Formula & System & Functional & Remark & Result \\
\hline
single Au atom on freestanding 1H-phase MoS2 monolayer with two S vacancies on opposite faces at nearest sites & at its final position after adsorption & r2SCAN+rVV10 & this method missed its lab check & perpendicular distance from the mid-plane of the sheet 2.12 angstrom \\
gas-phase reaction HfI4 + cyclo[OSiH2OSiH2OSiH2OSiH2] → Hf(OSiH2OSiH2OSiH2OSiH2I)I3 & second reactant: a molecular model of a siloxane ring of four Si; surface modeled: silica & ωB97X-D3(BJ) & the new group bends back onto the metal, which a surface may not allow; the bond is only partly broken in the product & entropy change of the reaction at 298 K and 1 bar -179.2 J/(mol K); reaction zero-point energy change ΔE_ZPE 1.1 kJ mol⁻¹ \\
gas-phase reaction Al(iPr-amd)(CH3)2 → Al(iPr-amd) + C2H6 & iPr-amd: N,N'-diisopropylacetamidinate & ωB97M-V//PBE0-D3(BJ) & not checked against measurements & reaction enthalpy at 298 K 189.4 kJ mol⁻¹ \\
bare Ru(0001) & band of the antisymmetric deformation of CH3 bonded to three Ru (the lower in wavenumber of 2 such; one mode per cell) at the reacting site before the step Me* + H* → CH4 (earlier: CH4 dissociates at a bond to H), 1.0 nm² cell & GGA-PBEsol & not checked against measurements & I_IR per cell (E ⊥ surface) 0.3 km/mol \\